## trigonal Li2Pb2NpO6 (#147)
r2SCAN+rVV10 results
electron effective mass: 1.60 m_e

## monoclinic K3CoRh2Se6 (#12)
r2SCAN meta-GGA results
mh* along b: 1.3 m_e
a-axis hole effective mass: 1.4 m_e
hole effective mass mh* normal to the (001) plane: 3.4 m_e

## orthorhombic AuPSe (#29)
r2SCAN+rVV10 results
atomic volume: 22 A^3/atom

## NiAs-type MnBi
r2SCAN meta-GGA results
average QTAIM charge of Mn: 0.61 e
average QTAIM charge of Bi: -0.61 e